Simulation summary

optB86b-vdW predicts that an antiparallel bilayer of ZrSe2 in AbC AcB stacking (under a vertical pressure of 1 GPa, sites lettered from the bottom, anions in capitals) (remark: not checked against measurements) has an electrostatic potential offset between vacuum plateaus (top minus bottom) of 98.5 mV, an interlayer shear frequency ω_S in the rigid-layer model of 16.2 1/cm, an out-of-plane rigid-layer mode frequency of 38.9 1/cm and a difference in mean electrostatic potential at the atomic sites (upper layer minus lower) of 82.7 mV.
transition-state theory on rev-vdW-DF2//r²SCAN+rVV10 predicts that (tert-butyl)phosphine adsorbed on amorphous SiO2 with 4.1 OH/nm² (1.45 nm² slab cell, gas phase at 10 Pa) (remark: not checked against measurements; one patch of a glass that a learned potential made; the slab has a lower form) has a log10 of the equilibrium fractional coverage by the intact molecule at 250 °C, ignoring reactions of -5.7.
DFT (r2SCAN) gives dissolved Al in NiSi (Pnma) (rich limits set by the pure elements or spontaneous vacancies, ignoring other compounds) (remark: this method missed its lab check; this route is in doubt) a Ni-rich equilibrium activation enthalpy of diffusion via V_Si, with its most stable site as the zero of energy of 2.19 eV and an equilibrium E_a for Si-vacancy-assisted diffusion from the ground-state site, Si-rich of 3.14 eV.
LAK on r²SCAN geometries gives an O atom (bonded to 1 In and 2 Ga at 1.82 to 2.20 Å) in amorphous oxide with a metal composition of In:Ga:Zn = 2:2:1 (undefected host, quenched structure no. 1) (remark: such values missed their lab check; a learned potential made the glass) a ¹⁷O quadrupole coupling constant (C_Q) of 5.30 MHz.
HSE06-D3//r²SCAN+rVV10 gives NF3/m-ZrO2(-111) (clean surface) (adsorbed without dissociation, 0.75/nm²) (remark: not checked against measurements; at best metastable, as a reacted form is lower in r2SCAN+rVV10) an E_ads (negative for stable adsorption) of -0.38 eV.
PBEsol (partly with r²SCAN force constants) + T-matrix and Boltzmann transport gives Cu substituting for C (Cu_C) in 4H-carborundum (No. 186) (4H, C(k) site, q = +3, off-center Cu, no phonon-carrier scattering, n_def = 1×10²⁰ cm⁻³, orientational average) (remark: the same calculation in r2SCAN missed its lab check on dopants that give free carriers; may not be converged in the phonon mesh; from a small supercell, whose images affect the defect strongly) a lattice thermal conductivity at 300 K with defect scattering from the mass difference only of 209 W/m-K.
DFT-PBEsol gives Sn-substituted wurtzite Zn0.67Mg0.33O (cation-site fraction 4.17%) with compensating cation vacancies (cation-site fraction 4.17%) (stress-free, Zn28Mg16Sn2O48 SQS supercell, one configuration) (remark: the same calculation in r2SCAN+rVV10 missed its lab check) an ε_xx^∞ (x ⊥ c) of 4.09 and an out-of-plane optical dielectric constant (parallel to c) of 4.21.
r²SCAN+rVV10 gives monolayer H-MoTe2 on a polar monolayer of CuInP2S6 (√3×√3 on 1×1 cells, rotated by 30°, the polar layer strained to fit, the polar layer's dipole away from H-MoTe2, which lies on its side without the Cu) (remark: not checked against measurements) a valence band edge of H-MoTe2 relative to the vacuum below the polar layer of -4.611 eV, a conduction band offset (H-MoTe2's edge minus the polar layer's) of 0.578 eV and a conduction band edge of H-MoTe2 relative to the vacuum below the polar layer of -3.419 eV.
DFT (r2SCAN) predicts that an O atom (bonded to 3 In and 1 Zn; 3.42 Å from the defect) at an O vacancy (charge 0; the missing O was bonded to 1 Ga and 3 Zn; nearest metals Zn at 1.7 Å, Zn at 1.8 Å, Ga at 1.8 Å, Zn at 2.6 Å and In at 3.4 Å) in InGaZnO4 in the amorphous state (remark: such values missed their lab check; a learned potential made the glass) has a ¹⁷O quadrupole coupling constant (C_Q) of -3.11 MHz and a quadrupole asymmetry parameter η of 0.36.
DFT (r2SCAN) predicts that polar orthorhombic (Pca21) ZrO2 with Sc on 3.12% of the cation sites and Cl on 1.56% of the anion sites (stress-free, Zr31ScO63Cl SQS supercell, one configuration) has a ⟨ε^S⟩, static relative permittivity of 26.3, an ε_aa(0) at fixed strain, a being the long axis of 22.3, an ε_b at fixed strain (static) of 28.0 and a polar-axis (c) static dielectric constant, strain-clamped of 28.5.
a mean-field microkinetic model on optB88-vdW//rev-vdW-DF2 (worse than guessing on published processes) gives thermal ALD cycle [RhCl(PF3)2]2/purge/O2/purge for Rh growth on Rh(211) (doses: 10 Pa for 2 s then 100 Pa for 10 s, with 5 s purges) (remark: this model missed its lab check; every site acts as a step edge in the model; saturation is unsure, as dense layers rebuild the surface; unlimited, CVD-like growth from an endless supply of gas, with solid RhO2 favoured) a net Rh GPC at 400 °C of 16 atoms/nm².
RPBE//rev-vdW-DF2 gives the reaction Ru(C2H5)Cp(CO)2* + O* → Ru(CH3CH)Cp(CO)2* + OH* on Ru(0001) an E_a relative to separately adsorbed reactants of 1.48 eV.
hybrid DFT (HSE06) gives the O–C complex (O_i–C_N) in β-trisilicon tetranitride (charge +2, spin 1/2, on the N site with 3 Si at a mean 1.73 Å, about C1 symmetry, nucleus: Si with 3 N at 1.67 to 1.70 Å and 1 O at 1.78 Å, 2.62 Å from the atom with the most spin) (remark: the isotropic part lacks core polarization) an eigenvalue of A(²⁹Si) closest to zero of -28.3 MHz, a ²⁹Si A-tensor principal component of second-largest magnitude of -28.8 MHz and a silicon-29 hyperfine interaction along the principal axis of strongest coupling of -36.8 MHz.
RPBE on rescaled r²SCAN geometries predicts that a free-standing 0.46 nm diameter [110] nanowire of CoSi2 (Fm-3m) (5 atoms per repeat, as Co2Si3) (remark: this method missed its lab check on elements' work functions) has a Φ of 4.36 eV.
HSE06 on r²SCAN geometries predicts that an O atom (bonded to 1 In, 1 Ga and 2 Zn; 3.25 Å from the defect) at an O vacancy (charge 0; the missing O was bonded to 4 Zn; nearest metals Zn at 1.5 Å, Zn at 1.8 Å, Zn at 1.9 Å, Zn at 2.8 Å and Zn at 3.3 Å) in amorphous In-Ga-Zn oxide (In:Ga:Zn = 1:1:4) (remark: such values missed their lab check; a learned potential made the glass) has a ¹⁷O quadrupole coupling constant (C_Q) of -2.99 MHz.
BEEF-vdW on rescaled rev-vdW-DF2 geometries predicts that the S_Si defect 3.0 Å beneath the Co/Si-terminated (100) surface of CoSi (remark: the same calculation in rev-vdW-DF2 missed its lab check on pure metals; the clean slab may be magnetic) has a reaction energy for substituting S for Si, consuming H2S(g) and releasing H2(g) and Si(s) of 2.01 eV.
DFT (r2SCAN) gives SiGe:P (F-43m, [P] = 1.5×10²¹ cm⁻³, 6.25% of the Si sublattice) (ordered alloy supercell, periodic charge-neutral doping, pristine r2SCAN lattice constants, SOC not included) (remark: not checked against measurements; the sampled k-points may miss some valleys) an E_F − E_CBM of the pure host at equal electron concentration with a homogeneous compensating background charge of 0.361 eV.
HSEsol gives a H interstitial (H_i) in diamond (carbon) (global-minimum configuration found for each charge state) a V_rel (q = +1, E_F = VBM) of 3.2 Å3, a relaxation volume in charge state +1 with the Fermi level at the conduction band minimum of 4.0 Å3, a minimum dE_f/dε over defect orientations for biaxial tensile strain in the (001) plane, q = +1, E_F at the VBM of -166 meV/%, a biaxial strain coefficient of the defect formation energy ((001) plane, tensile positive), highest value over all orientations, charge state +1, Fermi energy at the valence-band edge of -165 meV/%, a strain derivative of the defect formation energy for uniaxial stress along [110] (tensile strain positive), charge state +1, E_F at the VBM, minimum over defect orientations of -120 meV/% and a maximum strain derivative of the defect formation energy over orientations, uniaxial tension along [110], charge state +1, Fermi level at the VBM of -45 meV/%.
ωB97M-V//ωB97X-D3(BJ) gives gaseous BCl2(StBu) (name: (tert-butanethiolato)dichloroborane) a B 2p character of the excess-electron orbital in the relaxed anion of 51 %, a Cl 3p character of the excess-electron orbital in the relaxed anion of 17 %, a C 2p character of the excess-electron orbital in the relaxed anion of 7 %, a B 2s character of the excess-electron orbital in the relaxed anion of 6 %, a weight of the relaxed anion's excess-electron orbital outside the span of the occupied free-atom shells of 13 % and a root-mean-square radius of the excess electron's orbital at the optimized anion geometry of 2.0 angstrom.
ωB97M-V without VV10//ωB97X-D3(BJ) gives gaseous AlH(NEtMe) (name: (ethylmethylamido)hydridoaluminium) a net dipole moment of 1.28 D.
B2GP-PLYP-D3(BJ)//ωB97X-D3(BJ) gives the gas-phase ion-pair formation e⁻ + HfCl3(SMe) → HfCl3⁺ + SMe⁻ + e⁻ (remark: not checked against measurements) a minimum energy thermochemically required for the reaction at 0 K of 9.99 eV.
ωB97M-V/C-PCM//B3LYP-D4 gives aqueous-phase scission of the aluminum–nitrogen bond in Al(OH)2(H2O)-NHAl(OH)2(H2O) (a molecular model for AlN) by the F⁻ ion (3 additional explicit H₂O, etchant at 1 mol L⁻¹, path starting with binding of the new group at the metal center) (remark: this method missed its lab check; includes the metal's uptake of water; the metal may hold too few waters; forms with a further bridge, which can be much lower, were left out) a complexation free energy at 25 °C (reactant complex minus separated reactants) of -16.2 kJ mol⁻¹, a Gibbs energy change at 25 °C on going from the separated reactants to transition state 1 (Al-F formation accompanied by 2 H transfers) of 17.7 kJ mol⁻¹, a Gibbs energy with respect to the infinitely separated reactants of the intermediate with the bond intact and a new group other than water coordinated to the metal at 25 °C of -46.5 kJ mol⁻¹, a relative free energy of TS2 at 25 °C (Al-N cleavage, separated reactants taken as zero) of -5.0 kJ mol⁻¹ and a Gibbs energy ΔG of the post-reactive complex relative to the reactants at infinite separation (25 °C) of -84.2 kJ mol⁻¹.
rev-vdW-DF2//r²SCAN+rVV10 gives the etch step *TiCl + HCl(g) → *TiCl-Cl + H (on 1 O) (HCl splitting its H-Cl bond) on chlorinated rutile TiO2(110), with 2.6 terminal Cl and 2.6 bridging Cl per nm² (1.15 nm² cell) (remark: not checked against measurements; includes the strain of a crowded layer; other bonds change too; sensitive to the slab's thickness; the product isn't quite the equation's) a reaction energy with the separated reactants as the zero of energy of -0.90 eV.
transition-state theory with Eckart tunneling on PW6B95-D3(BJ)//ωB97X-D3(BJ) gives the gas-phase reaction Mo(MeCp)(CO)(NO) + B(OH)(OSiH3)2 → MoH(OB(OSiH3)2)(MeCp)(CO)(NO) (second reactant: a molecular model of boron's hydroxyl; surface modeled: silica) (remark: not checked against measurements) a common logarithm of the high-pressure limiting rate coefficient in cm³ molecule⁻¹ s⁻¹ at 100 °C of -15.4, a common logarithm of the high-pressure limiting rate coefficient in cm³ molecule⁻¹ s⁻¹ at 200 °C of -15.6, a common logarithm of the high-pressure limiting rate coefficient in cm³ molecule⁻¹ s⁻¹ at 300 °C of -15.7 and a common logarithm of the high-pressure limiting rate coefficient in cm³ molecule⁻¹ s⁻¹ at 400 °C of -15.8.
HSE06-D3//r²SCAN+rVV10 gives Si2H6 on bare beta-Ga2O3(010) (adsorbed without dissociation, 0.73/nm²) (remark: not checked against measurements; the surface is metastable, as it has a lower form; at best metastable, as a reacted form is lower in r2SCAN+rVV10) an E_ads (negative for stable adsorption) of -1.14 eV.
hybrid DFT (HSE06) predicts that wurtzite GaN with Yb on 4.17% of the cation sites (stress-free, one quasi-random Ga46Yb2N48 cell) (remark: not checked against measurements) has an a of 3.208 angstrom and a cell length c of 5.199 angstrom.
r²SCAN on HSE06 geometries gives Ni on Hf's site in monoclinic HfO2 (P21/c) (charge 0, spin 1, about C1 symmetry) (remark: the ground state is unsure) a combined contribution of all hafnium atoms to the net spin magnetisation of -0.02 electrons, a combined contribution of all nickel atoms to the net spin magnetisation of 0.97 electrons and a combined contribution of all oxygen atoms to the net spin magnetisation of 1.04 electrons.
ωB97M-V//ωB97X-D3(BJ) gives the gas-phase formation of ZnH(CH3) and CH3SiH2SiH3 from Zn(CH3)2 and Si2H6 via ligand exchange an Eckart tunneling coefficient of the highest-lying transition state at 100 °C of 1.1, an Eckart tunneling coefficient of the highest-lying transition state at 200 °C of 1.1, an Eckart tunneling coefficient of the highest-lying transition state at 300 °C of 1 and an Eckart tunneling coefficient of the highest-lying transition state at 400 °C of 1.
hybrid DFT (HSE06) predicts that interstitial C near the interface of SiO2 on 4H-SiC(1-100) (0.9 Å into the 4H-SiC from interface 1, bonded to 3 C at charge +2, bonded to 3 C + 1 Si at charge -4) (remark: one site in one model; shallow levels aren't counted; includes a wider rearrangement of the stack; the defect moves or rebonds away from this site) has a most stable defect charge state at the valence-band edge of 4H-SiC of 2 e and a stable defect charge in the n-type limit (E_F = E_CBM) of 4H-SiC of -3 e.
r²SCAN+rVV10 gives partially F-substituted Si(100)-(2×1):H (one H per dimer atom, 1.7 H nm⁻² exchanged for F) (1.18 nm² surface cell) an avg. Bader partial charge prior to modification, surface Si binding 1 added F of 0.68 e, a ⟨q_Bader⟩ after modification, surface Si coordinated by 1 added F of 0.81 e, a mean Si–Si back-bond length before modification, for back bonds that stay intact, surface Si bonded to 1 of the added F of 2.373 angstrom and a d_bb(Si–Si), mean over intact back bonds, after modification, surface Si bonded to 1 added F of 2.375 angstrom.
rev-vdW-DF2 predicts that splitting of chemisorbed AlCl3I into adsorbed AlCl2I and a chlorine adatom on Al-terminated Al3Ta(110) (remark: this method puts whole depositions too far uphill) has a Δ_rE for separately adsorbed species of -0.85 eV.
scalar-relativistic r²SCAN gives a two-atom system of uncharged B and I in free space (lowest-energy electronic state found) (remark: the basis may hold a barely bound electron too tightly) an energy gap between the two lowest electronic configurations found at 0.15 Å of 0.63 eV.